DFT results

At the DFT (PBE) level, a neutral O-site vacancy (V(O)) (site 2 of 4) in YScSi2O7 (#5) (33-atom simulation cell, with respect to the elemental phases) shows a formation energy of 5.95 eV.
At the DFT-LDA level, a Ti-on-Sn substitution (Ti(Sn)) in anatase-type SnO2 (1 out of 10) (remark: doubtful) shows a substitution energy of -4.25 eV.
At the DFT (PBEsol) level, the MoNi (001) surface (#129) (10.9 Å thin film) shows a work function of 4.31 eV.
At the WC level, a neutral N-site vacancy (V(N)) in ZrMoN2 (#187) (36-atom simulation cell, with respect to the elemental phases) (remark: doubtful: it includes the strain energy of another functional's geometry) shows a formation energy of 3.10 eV.
At the DFT (PBE) level, InBP2 (#160) shows a lattice constant a of 3.681 Å and a lattice constant c of 18.91 Å.
At the DFT-LDA level, the (111) surface of bcc Fe (Im-3m) (8.9 Å film) shows a work function of 4.39 eV. Experiment gives it a work function of 4.81 eV (bcc, single crystal, (111) face, photoemission).
At the DFT (PBE) level, KNaNiF6 (#216) shows a volume of 14.4 Å³/atom.
According to DFT (PBEsol), Cr substituting for Nb in NbP (P-6m2) (under +1.5% of biaxial strain in the (0001) plane, 5.56% Cr) has a density of states within about 0.4 eV of the Fermi level of 0.336 states/eV per atom.
At the rSCAN level, the (11-20) surface of NaLi5P2 (P3m1) (10.8 Å film) shows an electron affinity of 2.10 eV.
According to DFT (PBEsol), a P-on-C substitution (P(C)) in Nb2C (#164) (doped at 1 in 9, biaxially strained by -1% in the (0001) plane) has a lattice constant a of 3.079 Å, a lattice constant c of 5.029 Å, a mean distance from the doped site to its 6 nearest neighbours of 2.307 Å and a change in volume per atom of 1.098 %.
According to PBEsol+SOC, the hcp Cd (0001) surface (#194) (22.6 Å thin film) has a density of states within about 0.2 eV of the Fermi level of 0.215 states/eV per atom.
According to DFT (PBEsol), the Al3SbAs2 (11-20) surface (#156) (8.3 Å thin film) has an ionization energy of 5.14 eV.
At the SevenNet-0 (machine-learned potential) level, Hf3ZrMn8 (#156) shows a transverse speed of sound in a polycrystal of 1.589 km/s and an elastic Debye temperature of 221.9 K.
According to AM05, the (001) surface of FeGa3 (P42/mnm) (9.8 Å film) (remark: doubtful) has a work function of 4.33 eV.
At the SevenNet-0 (machine-learned potential) level, Pd2GeSi (#31) shows a volume of 15.7 Å³/atom.
According to r²SCAN+D3(BJ), a Nb-on-W substitution (Nb(W)) (next to 1 As, 5 I and 2 W) in WAsI (#6) (25% Nb-doped) has a lattice constant a of 6.278 Å, a lattice constant b of 3.476 Å, a lattice constant c of 13.34 Å, a mean distance from the doped site to its 8 nearest neighbours of 2.838 Å and a change in volume per atom of 2.933 %.